First-principles data

NbO4V [I-4m2] (ferromagnetic (001) sheets with alternating magnetization) was studied in DFT-PBEsol, where its unit cell dimension a equals 3.858 Å, its unit cell dimension c equals 9.618 Å, its mass per unit volume equals 4.821 g/cm3 and its average distance from each atom to its closest neighbor equals 1.969 Å.

Within GFN1-xTB (tight binding), GeSi3 [R3m] (+1% biaxial strain in the (0001) plane) is found to have an E(ε) − E(0) of 2.331 meV/atom and an average in-plane stress (tensile positive) of 1.643 GPa.

ordered In0.2Ga0.8P0.4Sb0.6 [R3m] was studied in DFT (LDA), where its electronic density of states near the Fermi level (within about 0.2 eV) equals 0.037 states/eV per atom.

Within SevenNet-0 (machine-learned potential), Bi2FeAlO6 [R3] (+2.4% uniaxial strain along [1-100]) (remark: not the ground state) is found to have a volume of 12.1 Å^3/atom.

Within DFT-PBEsol, MoB2 [P6/mmm] (on the lattice of VB2) is found to have a single-crystal elastic constant C13 of 401.9 GPa, a single-crystal elastic constant C33 of 720.9 GPa, a single-crystal elastic constant C44 of 276.8 GPa, a ν_VRH of 0.297, an isotropic aggregate V_P of 9.865 km s⁻¹ and a polycrystalline transverse sound velocity of 5.305 km s⁻¹.

Within DFT-PBEsol, GaAlAs2 [R3m] (-2.4% biaxial strain in the (0001) plane, other dimensions held) is found to have a min. optical phonon freq. at Γ (imag. as negative) of 52.33 cm-1.

ordered Hf0.5Zr0.5O2 [Pc] was studied in HSE03, where its calculated energy band gap equals 5.41 eV.

Within DFT-PBEsol, fluorite-type AuIn2 (+0.5% isotropic strain within the (001) plane) is found to have a mass per unit volume of 10.16 g/cm3, an average distance from each atom to its closest neighbor of 2.829 Å, a shortest Au–neighbor distance in the first coordination shell of 2.829 Å, a longest Au–neighbour distance in the first coordination sphere of 2.829 Å and an out-of-plane strain ε_⊥ for the (001) orientation of -0.516 %. Experiment gives unstrained AuIn2 (Fm-3m) a density of 10.3 g/cm³.